Computed values

[rVV10] Ba7Tl13ZnS14 (space group R3): largest single-site spin moment (m_max) = 0.135 Bohr magnetons
[hybrid DFT (HSE06)] RbAmCO5 (space group P63/mmc): largest single-site spin moment (m_max) = 3.460 Bohr magnetons
[MS-B86bl] Sn3O4 (space group P21/c), Ta-on-Sn substitution (3-fold site), substitution level 1/12 (remark: doubtful: differences from other cells or methods may come from unequal k-meshes, smearings or other settings): largest single-site spin moment (m_max) = 0.441 Bohr magnetons
[DFT (PBEsol)] Zr2VC(11-20) surface (space group P63/mmc), film 8.0 angstroms in thickness (remark: doubtful: the cells may differ in a second way, such as a distortion that only some of them made, so their differences needn't come from the stated change): largest single-site spin moment (m_max) = 0.000 Bohr magnetons